Simulation summary

HSE06 on r²SCAN geometries (VASP) predicts that Sb vacancy at the (110) antiphase boundary in gallium antimonide (GaSb) in F-43m (defect charge of +1) (remark: not checked against measurements) has a ΔE_seg (site adjacent to the fault plane, nearest position, negative = segregation favored) of -0.840 eV.
ωB97M-V/SMD//B3LYP-D4 gives the first intermediate in the aqueous cleavage of the Si-N bond of SiF3-NHSi(OH)3 (a cluster model of silicon nitride) by HF with H3O⁺ (3 further explicit waters, etchant at 1 mol/L, its parts already together, associative path; at this point: adduct) a bond order (Wiberg) of the Si–N linkage to the departing fragment of 0.76, an intrinsic atomic orbital (IAO) charge on the Si center of 2.01 e and an IAO partial charge of the leaving nitrogen atom of -1.22 e.
ωB97M-V//ωB97X-D3(BJ) gives the gas-phase dissociation In(MeCp)Me2 → InMe2 + MeCp (remark: not checked against measurements) a bond cleavage energy at 0 K of 2.50 eV.
transition-state theory on HSE06-D3(BJ)//r²SCAN+rVV10 gives tricarbonyl(trimethylenemethane)ruthenium adsorbed on a full inhibitor layer of butylphosphonic acid (bound by BuPO3H2 + OH* → PC4H10O3* + H2O; 3.4 per nm²), less one molecule per cell, on a-SiO2 with an OH site density of 4.1 sites/nm² (1.45 nm² periodic slab model) (remark: not checked against measurements; one patch of a glass that a learned potential made; the slab has a lower form; with estimated vibrations) an Arrhenius parameter Ea of molecular desorption at 250 °C of 0.60 eV, a log10 k_des (k_des in s⁻¹) for desorption of the intact molecule at 150 °C of 10.4, a log10 k_des (k_des in s⁻¹) for desorption of the intact molecule at 250 °C of 11.8 and a log10 k_des (k_des in s⁻¹) for desorption of the intact molecule at 350 °C of 12.7.
BEEF-vdW on rescaled rev-vdW-DF2 geometries gives one zinc atom incorporated on the rhodium sublattice of RhAl at 2.3 Å below the Al/Rh-terminated (110) face (remark: the same calculation in rev-vdW-DF2 missed its lab check on pure metals) a substitution energy of Zn for Rh relative to bulk Zn and bulk Rh of 2.06 eV and a seg. energy (ref. like site at depth 4.3 Å, negative favors this site) of -0.56 eV.
r²SCAN+rVV10 predicts that a Si dangling bond (backed by three O) near the interface of SiO2 on Si0.75Ge0.25(001) strained to Si (3.6 Å into the amorphous SiO2 from interface 2, total charge 0, reaction: Si• + HCl → Si-Cl + H) (remark: one path at one site in one model; the released atom ends up bonded, not free; an end point may not be fully relaxed; more than one step, with one saddle converged; not checked against measurements) has a saddle-point energy relative to the neutral dangling bond and HCl at infinite separation of -0.11 eV.
ωB97M-V/C-PCM//B3LYP-D4 predicts that Si–O bond cleavage in Si(OH)2F-OSiH3 (a cluster model of SiO2) by HF in aqueous solution (no further explicit waters, etchant at 1 mol/L, associative path) (remark: this method missed its lab check) has a Gibbs free energy barrier at 25 °C (largest rise from the reactants or any preceding minimum) of 97.3 kJ mol⁻¹ and a log10 of the per-bond transition state theory rate in s⁻¹ at 25 °C in 1 M etchant of -4.3.
r²SCAN+rVV10//rev-vdW-DF2 predicts that cleavage of hydrogen from surface-bound AlH3, with AlH2 and H both staying adsorbed, on Al3Ta(110) terminated by aluminum (remark: this method puts whole depositions too far uphill) has a reaction energy for separately adsorbed reactants and products of 0.76 eV.
CCSD(T)//ωB97X-D3(BJ) predicts that the gas-phase dissociation SiMe(SH) → SiMe + SH (remark: not checked against measurements) has a bond cleavage energy at 0 K of 3.77 eV.
r²SCAN-D4//ωB97X-D3(BJ) gives the gas-phase ligand exchange Sc(N(CH3)2)3 + AlH3 → ScH(N(CH3)2)2 + AlH2(N(CH3)2) (remark: not checked against measurements) an enthalpy of reaction at 298 K of 0.3 kJ mol⁻¹.
transition-state theory on ωB97M-V//r²SCAN+rVV10 gives the reaction N-H* + Ru(EtCp)2 → N-Ru(EtCp)* + EtCpH (Ru(EtCp)2 = bis(ethylcyclopentadienyl)ruthenium) at a full inhibitor layer of CF3COOH (bound by CF3COOH + NH2* → C2O2F3* + NH3; 3.4 per nm²) on amorphous Si3N4 with 4.3 NH2 and 4.3 NH per nm² (1.16 nm² cell, gas at 10 Pa) (remark: not checked against measurements; its edge-sharing tetrahedra may be unusually reactive; one patch of a glass that a learned potential made; the slab has a lower form; with estimated vibrations) a log10 of the site-normalized net reaction rate in s⁻¹ at 150 °C, with competing channels neglected of -42.5, a log10 of the site-normalized net reaction rate in s⁻¹ at 250 °C, with competing channels neglected of -34.6 and a log10 of the site-normalized net reaction rate in s⁻¹ at 350 °C, with competing channels neglected of -29.3.
a collision-limit estimate on PBE0-D3(BJ) gives the gas-phase reaction Ru(C5Me5)2 → Ru(C5Me5) + C5Me5 (remark: not checked against measurements) a maximum possible log10 k∞ at 200 °C, k∞ in s⁻¹ of -39.5, a maximum possible log10 k∞ at 300 °C, k∞ in s⁻¹ of -28.4 and a maximum possible log10 k∞ at 400 °C, k∞ in s⁻¹ of -20.7.
PBEsol on r²SCAN geometries predicts that Ru on W's site in amorphous W36Si14N50 (mean over sites) (remark: not checked against measurements; a learned potential made the glass; the glass settled further at some sites) has a formation energy of the substitutional atom, bulk Ru and W references of 0.16 eV.
r²SCAN+rVV10 predicts that a substrate-free film of 10 cation layers cut parallel to (11-20) from a wurtzite-type AlN crystal (P63mc) (nothing adsorbed on either face) (remark: not checked against measurements) has a surface stress along the 4.97 Å cell edge (tensile positive) of -0.79 N/m, a surface stress σs perpendicular to the 4.97 Å cell vector (negative if compressive) of -0.78 N/m and a magnitude of the shear component of the surface stress along the 4.97 Å axis of 0.00 N/m.
scalar-relativistic r²SCAN gives a pair of neutral Fe and Sr atoms in vacuum (head-on approach along the lowest potential curve found, at the stated c.m. energy) (remark: not checked against measurements) a r_min(E = 1000 eV) of 0.582 angstrom and a r_min(E = 3000 eV) of 0.4033 angstrom.
DFT (PBEsol) predicts that the step (edge ∥ [010]) on the (100) surface (Al termination) of ruthenium aluminide (RuAl) in Pm-3m (for the 13-coordinate Ru atom (3.09 Å bond cutoff), (201) vicinal model, 6.0 Å terrace width, non-reconstructed one-layer step, energetically preferred edge termination in PBEsol halfway between the chemical potential limits, 6-coordinate Al as its lowest-coordinated atom, aluminum surplus of 0.5 atoms per edge repeat referenced to crystal and terraces) has a displacement u⊥ from the bulk lattice site (normal to the vicinal plane, positive outwards) of 0.02 angstrom, an average change from bulk in the lengths of bonds to neighboring atoms of -0.4 % and an εd − EF (occupied states only) of -2.30 eV.
r²SCAN + T-matrix and Boltzmann transport gives Cu on In's site in bixbyite In2O3 in Ia-3 (S6-symmetric In site, charge +2, no free-carrier scattering, 1e20 defects/cm³, 300 K, relaxation-time approximation) (remark: this method missed its lab check on dopants that give free carriers; the defect's scattering is probably a little low; sensitive to a small gap between the defect's levels) a frequency up to which the spectral thermal conductivity integrates to 50% of κ_lat of 1.5 THz and a MFP at the 50% point of the phonon thermal conductivity accumulation function of 130 nm.
CCSD(T)//ωB97X-D3(BJ) predicts that gaseous RuF2(CO)2 (name: dicarbonyldifluororuthenium) (remark: not checked against measurements) has an anion VDE of 4.51 eV.
r²SCAN+rVV10 gives interstitial C at the coincidence interface of tetragonal MoSi2(110) with two sheets of graphene (one solute atom per 0.71 nm², matched at 4:13 surface cells, rotated by 13.9°, graphene strained by 2.1% and 1.8%) (remark: not checked against measurements; an idealized interface, with no sites tried inside the graphene; may not be fully relaxed) a free-surface segregation energy from an interstitial site in bulk MoSi2 (negative if bound), solute on the MoSi2 fracture surface of -4.28 eV.
ωB97M-V//ωB97X-D3(BJ) gives gaseous MoCl(CO)4⁺ (singlet, cation of: tetracarbonylchloromolybdenum) (remark: a ground state's spin is unsure) an E(triplet) − E(singlet) of -0.02 eV.
scalar-relativistic LDA gives an isolated pair of neutral Li and Lu atoms (lowest electronic state found, relative to the separate atoms) (remark: not checked against measurements) an energy relative to the separated atoms at R = 0.9 Å of 47.78 eV, an energy relative to the separated atoms at R = 1 Å of 30.95 eV, an energy relative to the separated atoms at R = 1.1 Å of 20.14 eV, an energy relative to the separated atoms at R = 1.2 Å of 13.20 eV, an energy relative to the separated atoms at R = 1.3 Å of 8.742 eV and an energy relative to the separated atoms at R = 1.4 Å of 5.870 eV.
rev-vdW-DF2 gives CH2CO on Ru(0001) a closest C(ads)–Ru(surf) contact of 2.07 angstrom, a closest O(ads)–Ru(surf) contact of 2.06 angstrom, a carbon–hydrogen bond length in the adsorbate of 1.10 angstrom, an intra-adsorbate C–C bond length of 1.44 angstrom and a carbon–oxygen bond length in the adsorbate of 1.31 angstrom.
scalar-relativistic CCSD(T) gives a pair of neutral Fe and Rh atoms in vacuum (lowest-energy spin-unrestricted solution found) (remark: unlike r2SCAN's) a number of excess majority-spin electrons at a distance of 0.9 Å of 1 and a number of excess majority-spin electrons at a distance of 1.4 Å of 1.
PBEsol (partly with r²SCAN force constants) + T-matrix and Boltzmann transport predicts that Au on Ga's site in ZnInGaO4 in R3m (ordered model, neutral, averaged over directions) (remark: the same calculation in r2SCAN missed its lab check; the real, disordered material conducts heat much less well) has a lattice heat conductivity for 1 × 10¹⁷ defects per cubic centimetre at 300 K of 23.2 W/mK, a lattice thermal conductivity at 300 K for a defect concentration of 1 × 10¹⁸ cm⁻³ of 23.0 W/mK, a lattice thermal conductivity at 300 K for a defect concentration of 1 × 10¹⁹ cm⁻³ of 21.6 W/mK, a lattice thermal conductivity κL (300 K, 1e20 defects/cm³) of 16.0 W/mK and a kL (300 K, defect conc. 1e21 cm⁻³) of 8.06 W/mK.